Simulation summary

TM gives a (110) film of Nb4VC5 (about 9 Å thick ({321} on the underlying cubic axes), with Mo for the outermost Nb) a density of states within about 0.2 eV of the Fermi level of 0.489 states/eV per atom.
optB88-vdW gives a (110)-oriented surface of Pd₂Au₂Ag₃ (C2/m) (t_film = 11.0 Å) a density of states within about 0.2 eV of the Fermi level of 0.328 states/eV per atom.
DFT (LDA) gives a (101)-oriented surface of MgY₅Sc₄ (P4/mmm) (t_film = 10.2 Å) a density of states within about 0.2 eV of the Fermi level of 1.771 states/eV per atom.
DFT-r2SCAN predicts that a (110)-oriented surface of Fe₄Co₃Pd (I4₁/amd) (t_film = 10.2 Å) has a density of states within about 0.2 eV of the Fermi level of 0.588 states/eV per atom, a spin polarisation near the Fermi level of -49.95 % and a largest spin moment on one atom of 3.291 μB.
DFT-HSE06 gives a (100)-oriented surface of TiIr₂Ga (I4/mmm) (t_film = 4.1 Å) a density of states within about 0.2 eV of the Fermi level of 0.250 states/eV per atom.
N12 gives the (010) surface of PdAu4Al (Amm2) (6.0 Å film) (remark: doubtful) a density of states within about 0.2 eV of the Fermi level of 0.278 states/eV per atom.
r2SCAN+SOC gives a (101)-oriented surface of Ta₅W₄Cu (P4/mmm) (t_film = 12.6 Å) a density of states within about 0.2 eV of the Fermi level of 0.798 states/eV per atom.
AM05 predicts that Pd5Au (C2/m) has a density of states within about 0.2 eV of the Fermi level of 1.881 states/eV per atom.
DFT-PBEsol gives a (001)-oriented surface of PtNi₂ (I4₁/amd) (t_film = 16.5 Å) a density of states within about 0.2 eV of the Fermi level of 1.531 states/eV per atom, a spin polarisation near the Fermi level of -62.57 % and a largest spin moment on one atom of 0.791 μB.
DFT-PBEsol predicts that the (11-20) surface of BaNi2Si (P63/mmc) (10.0 Å film) (remark: doubtful) has a density of states within about 0.2 eV of the Fermi level of 0.755 states/eV per atom.
DFT-r2SCAN gives a (111) film of VPd3 (about 11 Å thick) a density of states within about 0.2 eV of the Fermi level of 0.839 states/eV per atom, a spin polarisation near the Fermi level of 54.24 % and a largest spin moment on one atom of 2.110 μB.
DFT-PBEsol predicts that the (11-20) surface of PdNi7 (R-3m) (5.0 Å film) has a density of states within about 0.2 eV of the Fermi level of 1.983 states/eV per atom, a spin polarisation near the Fermi level of -82.65 % and a largest spin moment on one atom of 0.852 μB.
optB88-vdW predicts that the (100) surface of YMnPdSi2 (I-4m2) (4.0 Å film) has a density of states within about 0.2 eV of the Fermi level of 0.898 states/eV per atom and a largest spin moment on one atom of 3.714 μB.
vdW-DF2 predicts that Mg₂Ga (P6₃/mmc) has a density of states within about 0.2 eV of the Fermi level of 0.399 states/eV per atom.
DFT-PBEsol gives a (110)-oriented surface of Ta₅W₄ (I4/mmm) (t_film = 20.5 Å) a density of states within about 0.2 eV of the Fermi level of 0.805 states/eV per atom.
DFT-r2SCAN predicts that a thin (100)-oriented layer of Co₃Pt₂Ni₄ (approximately 11 Å thick, indexed in the ordered unit cell, with Ru on the outermost Ni sites) has a density of states within about 0.2 eV of the Fermi level of 0.830 states/eV per atom, a spin polarisation near the Fermi level of -65.00 % and a largest spin moment on one atom of 2.170 μB.
PBEsol+SOC gives GdFe2B2 (I4/mmm) a density of states within about 0.2 eV of the Fermi level of 0.838 states/eV per atom, a largest spin moment on one atom of 6.761 μB and a largest orbital moment on one atom, in size of 0.030 μB.
DFT-PBEsol gives a (001)-oriented surface of ScTi₃ (Pmmn) (t_film = 5.2 Å) a density of states within about 0.2 eV of the Fermi level of 2.133 states/eV per atom.
HSEsol predicts that a (110)-oriented surface of Ti₄Ga₅Sn (P4/m) (t_film = 17.9 Å) has a density of states within about 0.2 eV of the Fermi level of 0.428 states/eV per atom.
WC gives a (001) film of Ag4Cu (about 9 Å thick ({111} on the underlying cubic axes), with Li for the outermost Ag) a density of states within about 0.2 eV of the Fermi level of 0.302 states/eV per atom.
DFT-r2SCAN predicts that the (11-20) surface of LaAu4AgGa2 (R-3m) (8.9 Å film) (remark: doubtful) has a density of states within about 0.2 eV of the Fermi level of 0.416 states/eV per atom.
DFT-HSE06 gives a (112̄0)-oriented surface of LaAuCu₂ (R3m) (t_film = 8.6 Å) a density of states within about 0.2 eV of the Fermi level of 0.475 states/eV per atom.
r2SCAN+SOC gives a (010)-oriented surface of Pt₆Cu₅Al (Cmmm) (t_film = 11.7 Å) a density of states within about 0.2 eV of the Fermi level of 0.489 states/eV per atom.
DFT-r2SCAN gives a (110)-oriented surface of MnPd₈ (I4/mmm) (t_film = 11.6 Å) a density of states within about 0.2 eV of the Fermi level of 0.977 states/eV per atom, a spin polarisation near the Fermi level of -21.55 % and a largest spin moment on one atom of 4.110 μB.